Simulation summary

[RPBE//rev-vdW-DF2] Ru(PF3)(a) → Ru(a) + PF3(a) step on the Ru(0001) slab with a pre-existing P adlayer of 5.9 atoms per nm², lateral cell area: 1.02 nm² (remark: the surface itself rearranges; the barrier may be too low, as DFT didn't follow the whole path): barrier height from the adsorbed reactant to the transition state = 1.38 eV